Simulation summary

Within SevenNet-l3i5+D3(BJ) (machine-learned potential), Mg$_{2}$SiCO$_{6}$ (R32, no. 155) is found to have a G$_{Hill}$ of 48.48 GPa, a polycrystalline Young's modulus (Hill) of 118.7 GPa, a C11 of 175.2 GPa, a C12 of 42.27 GPa, a C13 of 24.38 GPa and a C33 of 126.0 GPa.

Within DFT (PBE), ordered Al$_{0.5}$In$_{0.5}$N (P4/nmm, no. 129) is found to have a G$_{Hill}$ of 96.16 GPa, a polycrystalline Young's modulus (Hill) of 244.4 GPa, a C11 of 384.7 GPa, a C12 of 50.80 GPa and a C13 of 120.3 GPa.